First-principles data

## clean Ru(0001) surface, reaction Hf(NO3)4 → HfN4O12* (with its ring open) at a full inhibitor layer of butanethiol (bound by BuSH → C4H9S* + ½ H2; 5.7 per nm²), less one molecule per cell,, 1.57 nm² supercell, gas pressure 10 Pa
transition-state theory on rev-vdW-DF2//r²SCAN+rVV10 results
remark: not checked against measurements; from a constrained structure, not a true saddle; the inhibitors move aside, over an unknown barrier; the top may be a constrained point on the way into the layer; with estimated vibrations
log10 of the rate constant of the reverse reaction in s⁻¹ at 250 °C: 2.3
base-10 logarithm of the reactive sticking coefficient, 250 °C: -2.2

## clean W(110) surface, reaction [C4H4S]* + Mo(CO)6 → [C4H4S]Mo(CO)5* + CO at a full inhibitor layer of thiophene (bound by thiophene → C4H4S*; 2.7 per nm²), 1.48 nm² supercell, gas pressure 10 Pa
transition-state theory on r²SCAN+rVV10 results
remark: not checked against measurements; from a constrained structure, not a true saddle; other bonds change too; the top may be a constrained point on the way into the layer; with estimated vibrations
log10 of the rate constant of the reverse reaction in s⁻¹ at 250 °C: -10.4

## clean Cu(111) surface, reaction C4H4N* + H2O → pyrrole + OH* at a full inhibitor layer of pyrrole (bound by pyrrole → C4H4N* + ½ H2; 4.0 per nm²), 1.48 nm² supercell, gas pressure 10 Pa
transition-state theory on r²SCAN+rVV10 results
remark: this method missed its lab check on layers' densities and losses
log10 of the rate constant of the reverse reaction in s⁻¹ at 250 °C: 12.0
base-10 logarithm of the reactive sticking coefficient, 250 °C: -4.8

## bare amorphous HfO2, reaction Hf(NEtMe)4 → Hf(NEtMe)3* + NEtMe* (Hf(NEtMe)4 = tetrakis(ethylmethylamido)hafnium), 1.19 nm² cell, gas at 10 Pa
transition-state theory on HSE06-D3(BJ)//r²SCAN+rVV10 results
remark: r2SCAN+rVV10 missed its lab check on sticking probabilities; crowded by its periodic images; one patch of a glass that a learned potential made
log10 of the rate constant of the reverse reaction in s⁻¹ at 250 °C: 0.5
base-10 logarithm of the reactive sticking coefficient, 250 °C: 0.0

## a-Al2O3 slab with 7.2 surface OH per nm², reaction [C2H3O2]* + Hf(NMe2)4 → NMe2* + [C2H3O2]Hf(NMe2)3* (Hf(NMe2)4 = tetrakis(dimethylamido)hafnium) at a full inhibitor layer of acetic acid (bound by AcOH + OH* → C2H3O2* + H2O; 5.4 per nm²), less one molecule per cell,, 1.11 nm² supercell, gas pressure 10 Pa
transition-state theory on rev-vdW-DF2//r²SCAN+rVV10 results
remark: not checked against measurements; in the adsorbed product the ligand only bridges to the surface; one patch of a glass that a learned potential made; the reference layer relaxed to a lower form; the slab has a lower form; with estimated vibrations
log10 of the rate constant of the reverse reaction in s⁻¹ at 250 °C: -1.0

## bare TiN(100), reaction [C4H9S]* + MoOCl4 → Cl* + [C4H9S]MoOCl3 at a full inhibitor layer of butanethiol (bound by BuSH → C4H9S* + ½ H2; 5.6 per nm²), 1.78 nm² cell, gas at 10 Pa
transition-state theory on rev-vdW-DF2//r²SCAN+rVV10 results
remark: not checked against measurements; from a constrained structure, not a true saddle; in the adsorbed product the ligand only bridges to the surface; other bonds change too; the products lie above the transition state; the reference layer relaxed to a lower form; the top may be a constrained point on the way into the layer; with estimated vibrations
log10 of the rate constant of the reverse reaction in s⁻¹ at 400 °C: 5.9

## a-SiO2 slab with 4.1 surface OH per nm², reaction O-H* + GeCl4 → O-GeCl3* + HCl, 1.45 nm² supercell, gas pressure 10 Pa
transition-state theory on r²SCAN+rVV10 results
remark: this method missed its lab check on sticking probabilities; a higher saddle may lie on the way; one patch of a glass that a learned potential made; the slab has a lower form
log10 of the rate constant of the reverse reaction in s⁻¹ at 250 °C: 5.9
base-10 logarithm of the reactive sticking coefficient, 250 °C: -8.1

## amorphous Si3N4 with 4.3 NH2 and 4.3 NH per 100 Å² of surface, reaction FC6H4NH2 → C6H5FN* + H* (by N-H scission, opening one of the surface's Si-N bonds), 1.16 nm² supercell, gas pressure 10 Pa
transition-state theory on r²SCAN+rVV10 results
remark: this method missed its lab check on sticking probabilities; a lower path may exist; its edge-sharing tetrahedra may be unusually reactive; one patch of a glass that a learned potential made; the slab has a lower form
log10 of the rate constant of the reverse reaction in s⁻¹ at 250 °C: 0.1

## a-Ta2O5 slab with 4.7 surface OH per nm², reaction [C2H5O]* + HfCl4 → Cl* + [C2H5O]HfCl3 at a full inhibitor layer of ethanol (bound by EtOH + OH* → C2H5O* + H2O; 4.7 per nm²), 1.27 nm² supercell, gas pressure 10 Pa
transition-state theory on ωB97M-V//r²SCAN+rVV10 results
remark: not checked against measurements; from a constrained structure, not a true saddle; in the adsorbed product the ligand only bridges to the surface; one patch of a glass that a learned potential made; the products lie above the transition state; the slab has a lower form; the top may be a constrained point on the way into the layer; with estimated vibrations
log10 of the rate constant of the reverse reaction in s⁻¹ at 250 °C: 2.9

## clean Mo(110) surface, reaction Mo(MeCp)(CO)2(NO) → O* + C8H7MoNO2* (Mo(MeCp)(CO)2(NO) = dicarbonyl(methylcyclopentadienyl)(nitrosyl)molybdenum) at a full inhibitor layer of acetic acid (bound by AcOH → C2H3O* + O* + ½ H2; 3.9 per nm²), less one molecule per cell,, 1.54 nm² supercell, gas pressure 10 Pa
transition-state theory on rev-vdW-DF2//r²SCAN+rVV10 results
remark: not checked against measurements; an unconfirmed saddle; with estimated vibrations
log10 of the rate constant of the reverse reaction in s⁻¹ at 250 °C: -4.3
base-10 logarithm of the reactive sticking coefficient, 250 °C: 0.0